We ran r²SCAN on monoclinic AuTeO₄ in No. 12 and found that its gold 5d occupation number per atom is 9.1, its mean energy of the filled gold 5d states measured from the valence band edge is -2.93 eV, its tellurium 5s occupation number per atom is 0.7, its mean energy of the filled tellurium 5s states measured from the valence band edge is -11.36 eV, its tellurium 5p occupation number per atom is 1.3 and its mean energy of the filled tellurium 5p states measured from the valence band edge is -7.26 eV.